Computed values

Q: What does HSE06 hybrid DFT give for Cs2K2Cd3O5 (cesium potassium cadmium oxide) (P-1, no. 2)?
A: The heat of formation is -1.1 eV/atom.

Task: estimate the r²SCAN+rVV10 result for Bi2OS2 (C2/m, no. 12).
Answer: r2SCAN phonon thermal conductivity in the a direction at room temperature from Boltzmann transport theory 1.09 W m⁻¹ K⁻¹, b-axis κl at room temperature obtained by solving the BTE with the r²SCAN functional 4.55 W m⁻¹ K⁻¹, phonon thermal conductivity along the c axis at room temperature from r2SCAN Boltzmann transport calculations 1.43 W m⁻¹ K⁻¹, phonon mean free path at 50% cumulative lattice thermal conductivity at room temperature (BTE, r2SCAN) 12.4 nm, mean κ_lat at room temperature with no phonon–isotope scattering (r2SCAN phonon BTE) 2.34 W m⁻¹ K⁻¹ and four-phonon contribution to the total scattering rate of heat-carrying phonons at room temperature (BTE, r2SCAN) 11.0 %

Task: estimate the r2SCAN meta-GGA result for LaZn3As3 (lanthanum zinc arsenide) (Pnma, no. 62).
Answer: crystal density 6.22 g/cc, E_hull (compound itself excluded from the hull) -37 meV/atom and cohesive energy 3.14 eV/atom

Q: What does r2SCAN meta-GGA give for rhombohedral CsPbF3?
A: The modulus of elasticity in shear is 7 GPa and the Young's modulus of elasticity is 19 GPa.